Computed values

Q: What does PBEsol give for the (010) face of CrNiTe2 (Imm2) (slab thickness = 5.7 Å)?
A: The calculated energy band gap is 0.0 eV.

Q: What does PBE+D3(BJ) give for SnGeSe3S (Pm)?
A: The alloy formation enthalpy from the P2/m parent compounds SnGeSe4 and SnGeS4 is 10.89 meV per atom.

Q: What does PBEsol give for a neutral N-site vacancy (next to 6 W) in VW2N3 (P-6m2) (simulation box of 24 atoms)?
A: The mean radial shift ⟨Δr⟩ of the defect's first neighbours (negative if inward) is -0.027 Å and the max. displacement of host atoms is 0.038 Å.

Task: estimate the rev-vdW-DF2 result for a Ta substitutional on Nb in Nb2CP (P6_3/mmc) (1 out of 16) (remark: doubtful: it includes the strain energy of another functional's geometry).
Answer: ΔE_sub 0.0 eV